{"formula": "fluorinated alpha-Al2O3(0001), 10.2 F/nm²", "case": "ligand transfer F* + SiCl2(CH3)2 → Cl* + SiFCl(CH3)2, which hands Cl to a top Al atom (originally bonded to 2 O and 2 F), lateral cell area of 1.37 nm²", "xc": "transition-state theory on r2SCAN+rVV10", "remark": "this method missed its lab check on barriers; the starting site has a lower form", "log10 of the rate in s⁻¹ at which a free site reacts over the barrier with the gas at 1 Torr, 150 °C": 1.4, "log10 of the rate in s⁻¹ at which a free site reacts over the barrier with the gas at 1 Torr, 250 °C": 1.2, "log10 of the rate in s⁻¹ at which a free site reacts over the barrier with the gas at 1 Torr, 350 °C": 1.1, "log10 of the rate coefficient in s⁻¹ for crossing the activation barrier from the adsorbed state, 150 °C": 6.1, "log10 of the rate coefficient in s⁻¹ for crossing the activation barrier from the adsorbed state, 250 °C": 7.3, "log10 of the rate coefficient in s⁻¹ for crossing the activation barrier from the adsorbed state, 350 °C": 8.1}
{"formula": "amorphous SiO2 with an amorphous HfO2 overlayer", "case": "Hf atom (bonded to 6 O at 2.01 to 2.46 Å; 6.0 Å into the amorphous HfO2 from the interface) in a stack", "xc": "HSE06", "remark": "one small model of the interface", "IAO partial charge on Hf in the ground state [e]": 1.58}
{"formula": "Pt", "sg": "Fm-3m", "case": "interstitial C, most stable site, C next to 4 Pt, C taken from CH4 with release of H2", "xc": "RPBE on rescaled r2SCAN geometries", "remark": "the same calculation in r2SCAN missed its lab check on heats of solution; run without spin, though r2SCAN would give the crystal moments", "heat of solution without zero-point correction [eV]": 2.95, "ΔE_sol (with r2SCAN ZPE correction) [eV]": 2.43}
{"formula": "the reaction CCHCHCH(O)CC* → CCHCHCHO* + C2* on Mo(321)", "xc": "harmonic transition-state theory on rev-vdW-DF2", "remark": "this method missed its lab check on barriers; the barrier may be too low, as DFT didn't follow the whole path", "log10(kf/s⁻¹) at 200 °C": 8.4, "log10(kf/s⁻¹) at 300 °C": 9.3, "log10(kf/s⁻¹) at 400 °C": 9.9, "log10 of the reverse rate constant in s⁻¹ at 300 °C, per site at unit coverages": 3.5}
{"formula": "[MoO(OH)4]⁻ + HF = [MoOF(OH)3]⁻ + H2O (aqueous)", "xc": "ωB97M-V/SMD//B3LYP-D4 with no outer waters", "remark": "not checked against measurements, and ωB97M-V/SMD's mean absolute error on binding constants is 8.1 log units", "log K at 25 °C": 8.4, "standard reaction free energy ΔG° at 25 °C [kJ/mol]": -47.9}
{"formula": "a-SiO2 surface terminated by 4.1 Si-CH3 nm⁻²", "case": "reaction HfCl4 → HfCl3* + Cl*, lateral cell area: 1.45 nm²", "xc": "r2SCAN+rVV10", "remark": "may include the release of crowding strain; one patch of a glass that a learned potential made; the slab may have a lower form", "length of the new Cl-Si bond in the product [Å]": 2.05}
{"formula": "CHC-covered Si-terminated NbSi2(10-12)", "case": "simulation cell of 1.53 nm² in the surface plane", "xc": "rev-vdW-DF2", "work function for an areal density of 0.7 adsorbates per nm² [eV]": 4.89, "q_Bader per adsorbate (average, 0.7 nm⁻²) [e]": -2.32, "work function for an areal density of 2.6 adsorbates per nm² [eV]": 4.57, "q_Bader per adsorbate (average, 2.6 nm⁻²) [e]": -2.17, "work function for an areal density of 3.3 adsorbates per nm² [eV]": 4.57, "q_Bader per adsorbate (average, 3.3 nm⁻²) [e]": -2.15}
{"formula": "a-InGaO (In:Ga = 1:5)", "case": "O atom (bonded to 1 In and 2 Ga at 1.87 to 2.13 Å), pristine structure from quench run 2", "xc": "r2SCAN", "remark": "such values missed their lab check; a learned potential made the glass", "¹⁷O quadrupole coupling constant (C_Q) [MHz]": 6.53, "EFG tensor asymmetry": 0.12}
{"formula": "pair of neutral Pd and Sb atoms in vacuum", "case": "head-on impact, CM-frame energies, lowest electronic state obtained", "xc": "scalar-relativistic ωB97M-V", "remark": "not checked against measurements", "distance of closest approach r0 at E = 1000 eV [Å]": 0.716, "distance of closest approach r0 at E = 3000 eV [Å]": 0.517}
{"formula": "Mo atom inserted into amorphous Zr2Al2O7", "case": "charge state +5, EF at midgap, averaged over the lowest-energy site of each cell", "xc": "PBEsol on r2SCAN geometries", "remark": "not checked against measurements; a learned potential made the glass", "formation energy in the Mo-rich limit (bulk Mo reference) [eV]": 2.17, "dissolution energy with respect to a free Mo atom [eV]": -4.94}
{"formula": "the gas-phase silylation MoOCl3 + Si2H6 → MoO(SiH3)Cl2 + SiH3Cl", "xc": "r2SCAN-D4//ωB97X-D3(BJ)", "remark": "not checked against measurements", "298 K activation enthalpy for the doublet channel measured from the separated-reactant asymptote [kJ/mol]": 84.9}
{"formula": "short-circuited W(110)/Hf0.5Zr0.5O2(001)/W(110) capacitor with a polar Pca2_1 film", "case": "8 cation planes thick, ordered alloy, bcc W strained to fit the film, abrupt single-domain model, polarization counted from cubic fluorite, with 1/2 O removed for each outermost cation at its top interface, polarized toward the top interface", "xc": "r2SCAN+rVV10", "remark": "not checked against measurements", "top-interface CBO shift from the stoichiometric-interface value [eV]": -0.85}